DFT results

Calculations on orthorhombic Ca$_{2}$PbO$_{4}$ (calcium plumbate) (Pbam) with r2SCAN meta-GGA yield a total magnetic moment per atom of 0.00 μB/atom. Calculations on triclinic LiMn$_{11}$Ge$_{11}$O$_{33}$(CO$_{3}$) (P1) with HSE06 hybrid DFT (remark: the magnetic order is undecided) yield a total magnetic moment per atom of 0.23 μB/atom. With r2SCAN meta-GGA, we obtain for rhombohedral Th$_{3}$As$_{3}$Te (R3c) a total magnetic moment per atom of 0.00 μB/atom. Calculations on trigonal Nb$_{3}$SeS$_{4}$ (P3m1) with r2SCAN+rVV10 (remark: the magnetic order is undecided) yield a total magnetic moment per atom of 0.15 μB/atom. With r2SCAN meta-GGA, we obtain for trigonal La$_{3}$Mg$_{2}$Ag$_{4}$As$_{6}$ (P31m) a total magnetic moment per atom of 0.00 μB/atom. With r2SCAN meta-GGA, we obtain for Ir3Pt5P3 (R3m) a total magnetic moment per atom of 0.00 μB/atom. Calculations on Nb3MoTe2 (P4mm) with r2SCAN+rVV10 yield a total magnetic moment per atom of 0.00 μB/atom. With r2SCAN meta-GGA, we obtain for orthorhombic Sc$_{2}$V$_{3}$Si$_{4}$ (Pnma) a total magnetic moment per atom of 0.00 μB/atom. With r2SCAN+rVV10, we obtain for rhombohedral Pd$_{3}$CuAs$_{8}$ (R-3) a total magnetic moment per atom of 0.00 μB/atom. Calculations on cubic Ag$_{3}$Ge$_{5}$As$_{6}$ (I-43m) with r2SCAN meta-GGA yield a total magnetic moment per atom of 0.00 μB/atom. Calculations on orthorhombic Rh$_{2}$GaAs (Pmn2$_{1}$) with r2SCAN+rVV10 yield a total magnetic moment per atom of 0.00 μB/atom. Calculations on PbPr3Mn4O12 (Pm, no. 6) with r2SCAN meta-GGA (remark: 4f moments left out) yield a total magnetic moment per atom of 0.75 μB/atom. Calculations on ScZr2N (P-3m1) with r2SCAN meta-GGA yield a total magnetic moment per atom of 0.00 μB/atom. Calculations on orthorhombic germanium disulfide (Fdd2) with r2SCAN+rVV10 yield a total magnetic moment per atom of 0.00 μB/atom. With HSE06 hybrid DFT, we obtain for tetragonal Sr$_{3}$GeO$_{5}$ (P4/ncc) a total magnetic moment per atom of 0.00 μB/atom. With r2SCAN+rVV10, we obtain for Sr2Pb6La4V5S22 (P-1) a total magnetic moment per atom of 0.00 μB/atom.